Simulation summary

polar orthorhombic (Pca21) ZrO2, (101) film at -1% biaxial strain by r²SCAN+rVV10 → mass density ρ 6.105 g/cm3, effective polar vibrational mode frequency 315 cm^-1
WC in P-6m2, WC-type structure, in tension along [2-1-10], other stresses relaxed by RPBE → true stress σ at a tensile strain of 30% 59.1 GPa
gaseous TeF2⁺, doublet, cation of: tellurium difluoride by ωB97X-D3(BJ) → vibrational wavenumber in the harmonic approximation (mode 1 out of 3, lowest first) 236 cm^-1, vibrational wavenumber in the harmonic approximation (mode 2 out of 3, lowest first) 750 cm^-1, vibrational wavenumber in the harmonic approximation (mode 3 out of 3, lowest first) 762 cm^-1
amorphous InGaO_x (In/Ga = 2/1), In atom (bonded to 6 O; 3.95 Å from the defect) at an O vacancy holding one H (charge -1; as H on metal; the missing O was bonded to 2 In and 1 Ga; nearest metals In at 1.4 Å, In at 1.9 Å, Ga at 2.2 Å, In at 3.4 Å and In at 3.4 Å) by LAK on r²SCAN geometries (remark: such values missed their lab check, which had only other elements; a learned potential made the glass; metals trap two of the electrons, and in HSE06 such forms are almost never as stable as charge +1; the sign means little, as η is near 1) → ¹¹⁵In NMR quadrupolar coupling parameter C_Q 182 MHz
Heusler ScCu2In in Fm-3m, r2SCAN-relaxed structure by r²SCAN + SOC → ρ₀λ figure of merit in the constant-mean-free-path approximation 13.6 ×10⁻¹⁶ Ω m²
ruthenium monosilicide (RuSi) in Pm-3m, freestanding 0.82 nm (110) film, 4 atomic layers thick, [001] transport direction, T = 300 K by PBEsol on rescaled r²SCAN geometries (remark: not checked against measurements) → width-normalized ballistic conductance 8.83 G₀/nm, Sharvin conductance per unit area 0.831 ×10¹⁵ S/m², area-normalized ballistic conductance relative to bulk 1.83, (σ/τ)/(σ/τ)_bulk at equal constant τ 1.12
3C-carborundum, rhodium on the silicon site (Rh_{Si}) by r²SCAN with HSE06 band edges (remark: a further charge may be stable) → max. stable charge state q 1 e, lower end of the stable charge-state range 0.00 e
amorphous In-Ga-Zn oxide (In:Ga:Zn = 4:2:3), In atom (bonded to 5 O at 2.09 to 2.25 Å), defect-free, quenched sample 6 by r²SCAN with semicore states (remark: such values missed their lab check, which had only other elements; a learned potential made the glass) → ¹¹⁵In NMR quadrupolar coupling parameter C_Q -179 MHz
a bilayer of WSSe (Se-W-S from the bottom) on WSe2 in AbA CbC stacking, sites lettered from the bottom, anions in capitals, strained to a common lattice by DFT (LDA) (remark: not checked against measurements) → total energy referenced to the AbA BaB-stacked structure 39.98 meV per unit cell, distance from the top atomic plane of the lower layer to the bottom atomic plane of the upper layer 3.286 Å, electrostatic potential of the top vacuum region relative to the bottom one -679.4 mV, interlayer C-mode frequency (rigid-layer approximation) 8.2 cm^-1, wavenumber of the rigid-layer breathing mode 21.8 cm^-1
[Co(H2O)6]²⁺ + C6H5N3 ⇌ [Co(C6H5N3)(H2O)5]²⁺ + H2O in water, ligand, in any protonation state: benzotriazole by ωB97M-V/C-PCM//B3LYP-D4 with no outer waters (remark: the same calculation in ωB97M-V/SMD missed its lab check) → log K for binding at 25 °C 0.9
1L-SnS2 on polar 1L-Ga2S3 (α-In2Se3 type), 1×1 SnS2 overlayer on the sixfold side of a 1×1 polar layer strained to match it, polarization directed away from the overlayer by rev-vdW-DF2 (remark: not checked against measurements) → binding energy per area between adjacent layers 17.27 meV/Å², distance from the top atomic plane of the lower layer to the bottom atomic plane of the upper layer 2.950 Å, electrostatic potential difference (top vacuum minus bottom vacuum) -1.372 V
molybdenum (Mo) in Im-3m, molybdenum vacancy at the screw dislocation with b = 1/2⟨111⟩, b = 1/2⟨111⟩, line direction ⟨111⟩, defect spacing of 8.1 Å along the line by RPBE on PBEsol geometries (remark: the same calculation in r2SCAN missed its lab check in other metals) → binding energy to the dislocation (positive = attractive) 0.88 eV